First-principles data

R-phase bismuth ferrite, Fe-site Cu, 1 in 8 / r²SCAN+rVV10 / net spin moment of the cell 3 μB / largest spin moment on one atom 3.872 μB
BiCaCu, (110)-oriented film, about 9 Å thick, with Mg for the outermost Ca / r²SCAN / electron affinity 3.8 eV
monoclinic O$_{16}$SeSr$_{2}$TeV$_{4}$ (C2/m) / r²SCAN+rVV10 / volume 15 Å³ per atom
Ta3MnRu2 (P4/mmm), (110) surface, 8.6 Å film / HSE / calculated band gap 0.0 eV
orthorhombic Mo$_{4}$Nb$_{3}$Ti (Pmmm) / PET-OMat-S (machine-learned potential) / formation energy -0.1 eV per atom
D03 CoFe$_{3}$ (Fm$\bar{3}$m) / MACE-MPA-0 (machine-learned potential) / volume 12 Å³ per atom
orthorhombic CdMgSSe(010) (Pmc2$_{1}$), 21.5 Å film / mTASK / electron affinity 2.9 eV
tetragonal NbRu$_{3}$(100) (I4/mmm), 7.7 Å film / HSE (remark: doubtful: it includes the strain energy of another functional's geometry) / surface energy 2.9 J/m²
trigonal LaO$_{6}$SbSn(11$\bar{2}$0) (P312), 5.3 Å film / MACE-MPA-0 (machine-learned potential) / surface energy 1.1 J/m²
tetragonal Co$_{4}$Ni$_{5}$(001) (I4/mmm), 3.5 Å film / GGA-PBEsol / net magnetic moment 1.2 μB per atom
trigonal Br$_{6}$CoMg$_{2}$ (P$\bar{3}$1m) / r²SCAN+rVV10 / formation energy -1.6 eV per atom
monoclinic In$_{3}$N$_{8}$Sc$_{4}$Y (P2/m), neutral In vacancy defect (site 2 of 2), 32-atom cell / GGA-PBEsol (remark: doubtful: the moment doesn't fit the electron count, so bands are partly filled on this k-mesh) / net spin moment of the cell 0.709 μB / largest spin moment on one atom 0.082 μB
Sc5C (R-3m), (11-20) surface, 6.5 Å film / r²SCAN+D3(BJ) / density of states within about 0.2 eV of the Fermi level 1.320 states/eV per atom
rhombohedral InNbO$_{3}$ (R$\bar{3}$) / HSE / calculated smallest direct gap 1.669 eV
tetragonal InSc$_{3}$Zn$_{2}$(101) (P4/mmm), 9.5 Å film / HSEsol / work function 3.7 eV
tetragonal CCrGeMn$_{2}$(100) (I4/mcm), 7.8 Å film / SevenNet-l3i5 (machine-learned potential) / surface energy 1.8 J/m²
monoclinic As$_{2}$O$_{8}$SiSr(100) (C2/m), 3.9 Å film / r²SCAN / calculated band gap 0.7 eV
hexagonal AlGa$_{2}$Y$_{6}$ (P$\bar{6}$2m), neutral Al on the Y site (11-fold site), 27-atom cell / HISS / density of states within about 0.4 eV of the Fermi level 0.710 states/eV per atom
hexagonal Nb$_{3}$Te$_{4}$ (P6$_{3}$/m), Nb-site Cu, 1 in 12 / r²SCAN / substitution energy 1.3 eV
Mg5Pb3S4Se2Te2 (I4mm) / GGA-PBEsol (remark: doubtful: the cell and its end members may not have kept one structure) / energy of mixing from Pb4S2SeTe and Mg4S2SeTe in the P4mm structure 103.2 meV/atom
tetragonal Hg$_{2}$MgSe$_{4}$Zn (I$\bar{4}$) / WC / volume 27 Å³ per atom
monoclinic C$_{3}$GeSi (Cm), C-site B (site 6 of 6), 1 in 18 / GFN1-xTB (tight binding) / density of states within about 0.4 eV of the Fermi level 0.095 states/eV per atom
ErAu4 (I4/m), (110) surface, 9.4 Å film / r²SCAN / net magnetic moment 0.6 μB per atom
monoclinic NbO$_{8}$ScTaY (P2) / DFT-LDA (remark: doubtful: it includes the strain energy of another functional's geometry) / energy of mixing from YScTa2O8 and YScNb2O8 in the P2 structure -0.174 meV/atom
Sr3Fe2PbO9 (P-3m1) / TM / calculated band gap 0.0 eV
4H-tin disulfide, Sn-site Pd, 1 in 8 / r²SCAN+rVV10 / lattice constant a 3.642 Å / lattice constant c 11.81 Å / mean distance from the doped site to its 6 nearest neighbours 2.419 Å / change in volume per atom -2.173 %
trigonal BaF$_{6}$InV (P3m1), neutral vanadium self-interstitial, 27-atom cell, from the pure elements / HSE (remark: doubtful: it includes the strain energy of another functional's geometry) / formation energy 0.3 eV
orthorhombic PdZn$_{5}$(110) (Amm2), 3.5 Å film / HSE / work function 4.2 eV
trigonal vanadium(II) bromide (VBr$_{2}$) (P$\bar{3}$m1), neutral Br self-interstitial, 27-atom cell, V-rich / HSE06+D3(BJ) (remark: not the ground state; doubtful: it includes the strain energy of another functional's geometry) / formation energy 4.7 eV
orthorhombic MoNb$_{2}$W$_{2}$(110) (Fmm2), 7.8 Å film / GGA-PBEsol / work function 4.1 eV
tetragonal FePdPtV(100) (I$\bar{4}$m2), 3.8 Å film / r²SCAN / net magnetic moment 1.5 μB per atom
Ca3Ni4Si4 (I-43m), neutral Ca vacancy, 33-atom cell, from the pure elements / rMS-RPBEl (remark: doubtful: it includes the strain energy of another functional's geometry) / formation energy 2.0 eV